compound  symmetry  case  method  remark  surface energy [J/m2]
RaAs2O6(10-11) slab  P-31m  d_slab = 3.5 Å  HSE06  -  0.30
Ta2Al  I41/amd  (001) surface, 12.9 Å film  PBEsol  -  2.29
Sc4RuCo(100) slab  I422  d_slab = 12.5 Å  MACE-MPA-0 (machine-learned potential)  -  1.11
Zr4WZn3(110) slab  P4/mmm  d_slab = 4.7 Å  r2SCAN  -  1.86
Mg3Ir2PtIn3(10-10) slab  P-62m  d_slab = 13.2 Å  HSE06  doubtful: it includes the strain energy of another functional's geometry  1.17
Ag3TeS3(001) slab  P21/m  d_slab = 8.1 Å  PET-OMat-S (machine-learned potential)  -  0.22
V5Ge(010) slab  Cmmm  d_slab = 6.1 Å  HSE06  doubtful: it includes the strain energy of another functional's geometry  3.40
BaInGa2Ge(100) slab  C2  d_slab = 9.7 Å  mBEEF  doubtful: it includes the strain energy of another functional's geometry  0.46
β-niobium hemicarbide(11-20) slab  -  d_slab = 8.1 Å  GAM  doubtful: it includes the strain energy of another functional's geometry  3.28
plutonium(III) oxyfluoride(100) slab  P4/nmm  d_slab = 5.9 Å  PBEsol  -  0.95
VNiGa(110) slab  I4mm  d_slab = 7.5 Å  vdW-DF3-opt1  doubtful: it includes the strain energy of another functional's geometry  2.05
BaAs3(010) slab  P21/c  d_slab = 7.8 Å  r2SCAN  -  0.45
Pt3AgGa2(110) slab  P4/mmm  d_slab = 4.0 Å  r2SCAN  -  1.23
Ca5Zn4Ga  P4/mmm  (101) surface, 10.6 Å film  r2SCAN  -  0.91
HfZr2MoC4(11-20) slab  R3m  d_slab = 6.5 Å  BLYP  doubtful: it includes the strain energy of another functional's geometry  2.54
HfRhSi  Pnma  (100) surface, 12.9 Å film  HSE06  doubtful: it includes the strain energy of another functional's geometry  2.66
CaRhSn2(001) slab  Cmcm  d_slab = 14.9 Å  HSE06  doubtful: it includes the strain energy of another functional's geometry  0.98
TiTe  Pnma  (010) surface, 11.0 Å film  HSE06  doubtful: it includes the strain energy of another functional's geometry  0.83
RuSbAs(010) slab  P21/c  d_slab = 16.1 Å  HSE06  doubtful: it includes the strain energy of another functional's geometry  1.34
MnAuO3(100) slab  P21/m  d_slab = 17.8 Å  PBEsol  not the ground state  0.87
Pd4CuSn(010) slab  C2/m  d_slab = 8.6 Å  BEEF-vdW  doubtful: it includes the strain energy of another functional's geometry  1.31
BaPdSi3  I4mm  (100) surface, 6.6 Å film  PBEsol  -  0.95
NbGe  P213  (001) surface, 10.2 Å film  LDA  doubtful: it includes the strain energy of another functional's geometry  1.97
La6GeTe3S2(010) slab  C2/m  d_slab = 6.4 Å  PBEsol  -  0.87
TaV5C6  C2/m  (010) surface, 4.4 Å film  r2SCAN  -  3.36
Rb2RhF6  P-3m1  (11-20) surface, 5.9 Å film  WC  doubtful: it includes the strain energy of another functional's geometry  0.34
NbRhNi2  Pmmn  (001) surface, 13.8 Å film  r2SCAN  -  2.68
Pd2GeSi(100) slab  P21  d_slab = 9.8 Å  LDA  doubtful: it includes the strain energy of another functional's geometry  0.94
NiPS  Pca21  (100) surface, 10.9 Å film  LDA  doubtful: it includes the strain energy of another functional's geometry  0.84
Ge2STe(110) slab  P21/m  d_slab = 6.6 Å  LDA  doubtful: it includes the strain energy of another functional's geometry  0.38
TaRh2(001) slab  I41/amd  d_slab = 12.0 Å  LDA  doubtful: it includes the strain energy of another functional's geometry  3.03
Zr5TaZn4  P4/mmm  (110) surface, 4.7 Å film  HISS  doubtful: it includes the strain energy of another functional's geometry  1.95